Computed values

| Crystal | Symmetry | Method | Result |
|---|---|---|---|
| CsK3Zn2H8 | P-3m1, trigonal | r2SCAN | 5p orbital population per Cs atom (occupied states) 6.0; occupied Cs 5p band centre relative to the VBM -7.94 eV; 3p orbital population per K atom (occupied states) 6.0; occupied K 3p band centre relative to the VBM -12.98 eV; 3d orbital population per Zn atom (occupied states) 10; occupied Zn 3d band centre relative to the VBM -4.89 eV |
| Ba3PbF8 | I4/mmm, tetragonal | r2SCAN | 5p orbital population per Ba atom (occupied states) 5.9; occupied Ba 5p band centre relative to the VBM -9.28 eV; 6s orbital population per Pb atom (occupied states) 1.9; occupied Pb 6s band centre relative to the VBM -4.21 eV; 6p orbital population per Pb atom (occupied states) 0.7; occupied Pb 6p band centre relative to the VBM -2.78 eV |
| caesium lithium sulphate | Pnma, orthorhombic | r2SCAN | 5p orbital population per Cs atom (occupied states) 6.0; occupied Cs 5p band centre relative to the VBM -6.15 eV; 3p orbital population per S atom (occupied states) 1.2; occupied S 3p band centre relative to the VBM -5.92 eV; 2p orbital population per O atom (occupied states) 5.0; occupied O 2p band centre relative to the VBM -2.55 eV |
| Ca6AuGa5 | Cmmm, orthorhombic | r2SCAN | 5d orbital population per Au atom (occupied states) 9.8; band center ε_5d − EF of occupied Au states -4.53 eV; 4s orbital population per Ga atom (occupied states) 1.6; band center ε_4s − EF of occupied Ga states -5.83 eV; 4p orbital population per Ga atom (occupied states) 2.7; band center ε_4p − EF of occupied Ga states -1.47 eV |
| diphosphorus trisulfide | P21/c, monoclinic | r2SCAN+rVV10 | 3p orbital population per P atom (occupied states) 2.9; 3p orbital population per S atom (occupied states) 4.3; occupied S 3p band centre relative to the VBM -2.97 eV |
| FeSiP6 | C2/m, monoclinic | r2SCAN | 3d orbital population per Fe atom (occupied states) 7.1; band center ε_3d − EF of occupied Fe states -2.24 eV; 3p orbital population per Si atom (occupied states) 2.6; band center ε_3p − EF of occupied Si states -6.40 eV; 3p orbital population per P atom (occupied states) 3.4; band center ε_3p − EF of occupied P states -4.95 eV |
| UPt3 | P63/mmc | r2SCAN | 6d orbital population per U atom (occupied states) 3.0; band center ε_6d − EF of occupied U states -3.89 eV; 5f orbital population per U atom (occupied states) 2.8; band center ε_5f − EF of occupied U states -1.24 eV; 5d orbital population per Pt atom (occupied states) 8.8; band center ε_5d − EF of occupied Pt states -3.50 eV |
| RaPu(PO4)2 | C2/c | r2SCAN+U | 2p orbital population per O atom (occupied states) 5.0; occupied O 2p band centre relative to the VBM -2.48 eV |
| AlTa2O6 | P42/mnm, tetragonal | r2SCAN | 3p orbital population per Al atom (occupied states) 0.6; occupied Al 3p band centre relative to the VBM -7.33 eV; 5d orbital population per Ta atom (occupied states) 2.5; occupied Ta 5d band centre relative to the VBM -6.13 eV; 2p orbital population per O atom (occupied states) 5.0; occupied O 2p band centre relative to the VBM -5.75 eV |
| Sr3WO5Cl2 | Cmcm, orthorhombic | r2SCAN | 5d orbital population per W atom (occupied states) 3.1; occupied W 5d band centre relative to the VBM -4.01 eV; 2p orbital population per O atom (occupied states) 5.0; occupied O 2p band centre relative to the VBM -2.08 eV; 3p orbital population per Cl atom (occupied states) 5.8; occupied Cl 3p band centre relative to the VBM -1.91 eV |
| Na8Ti5O14 | P-1 | r2SCAN | 3d orbital population per Ti atom (occupied states) 2.0; occupied Ti 3d band centre relative to the VBM -2.44 eV; 2p orbital population per O atom (occupied states) 5.0; occupied O 2p band centre relative to the VBM -1.66 eV |
| La3Ag2Au4 | C2/m, monoclinic | r2SCAN | 5d orbital population per Au atom (occupied states) 9.6; band center ε_5d − EF of occupied Au states -4.72 eV |